Calculated properties

dhcp La(202̄3) by DFT (r2SCAN) -> surface energy 0.78 J/m2
monoclinic NaNi₂AlO₆(101) (Cc), without spin polarization by r2SCAN+U+rVV10 (remark: may be polar) -> surface energy 1.32 J/m2
spinel CdAl2S4 (Fd-3m), (110) surface by r2SCAN+rVV10 (remark: may be polar) -> surface energy 0.81 J/m2
super-tetragonal BiFeO₃(111) by r2SCAN+U+rVV10 -> surface energy 1.19 J/m2
HfNbMoN3 (R3), (01-12) surface by DFT (r2SCAN) -> surface energy 2.98 J/m2
omega-FeCu₂Al₇(112), without spin polarization by DFT (r2SCAN) -> surface energy 1.45 J/m2
rhombohedral LuAg₃Sb₂S₆(101̄1) (R3) by r2SCAN+rVV10 (remark: may be polar) -> surface energy 0.70 J/m2
trigonal Zr₉O₂N₄(101̄1) (P3̄c1) by DFT (r2SCAN) -> surface energy 2.10 J/m2